Simulation summary

[DFT-r2SCAN] Ge₂PbSSn₂Te₄ (P1, triclinic): average distance from Pb to the nearest atom = 2.949 Å